With r²SCAN+rVV10, we obtain for B6LiNb2 [No. 191] a cell volume per atom of 8.9 A^3/atom.

Calculations on HgS2Ti [No. 166] with r²SCAN+rVV10 yield a cell volume per atom of 21.9 A^3/atom.

Calculations on Ra5Ta4O15 [P-3m1] (temperature: 300) with Boltzmann equation in the hybrid HSE06 yield a HSE06-BTE ⟨κ_l⟩ at 300 K of 2.29 W m-1 K-1, a lattice thermal conductivity along the least conductive direction at 300 K (BTE, HSE06) of 1.77 W m-1 K-1, a ratio of largest to smallest principal lattice thermal conductivity at 300 K from the phonon Boltzmann equation at the HSE06 level of 1.45, a HSE06 mean relative line width of the phonon modes at 300 K from the Peierls-Boltzmann equation of 2.42 % and a relative coherence contribution to the lattice thermal conductivity at 300 K (BTE, HSE06) of 16.94 %.

Calculations on MnPt5 [No. 65] with r²SCAN, with independent particles yield a k_film(248 nm) of 2.26 and a film n at 248 nm of 1.16.